formula	space group	system	functional	remark	result
Mg3HfTi2Pd6	Cmmm	-	r2SCAN-L	-	volume 16.6 Å^3/atom
tetragonal perovskite PbTiO3	-	Re_Pb center, 1 in 8	r²SCAN	doubtful	ΔE_sub 3.85 eV
Ga6Al2NP7	Pm	V_P[0] center (site 5 of 7), 32-atom cell	r²SCAN	-	mean radial displacement of the defect's first coordination shell (positive outward) -0.128 angstrom; displacement d_max of the most displaced host atom 0.452 angstrom
Cd2HgS3	Cmc21	-	PBEsol	-	formation energy from the elements -0.49 eV atom⁻¹
RbTe	Pbam	-	HSE06	-	calculated largest gap near E_F 1.690 eV; calculated highest occupied to lowest unoccupied eigenvalue gap 1.690 eV
Ag5Pd3Al	Imm2	-	MACE-MPA-0 (machine-learned potential)	-	volume 16.6 Å^3/atom
Sc5PBiAs3	Imm2	-	PET-OMat-S (machine-learned potential)	-	VRH shear modulus G 44.22 GPa; polycrystalline Young's modulus (Hill) 111.7 GPa; highest zone-center phonon frequency of the computed cell 307.6 1/cm; energy of mixing ΔE_mix (reference states: Sc5PBi4 and Sc5PAs4, both in space group Immm) 23.12 meV/atom; Hill-averaged Poisson ratio 0.263; polycrystalline longitudinal sound velocity 5.088 km s⁻¹
WReSe4	Pmmn	sheet, 1 layer	HSE06+D3(BJ)	doubtful: it includes the strain energy of another functional's geometry	formation energy from the elements -0.22 eV atom⁻¹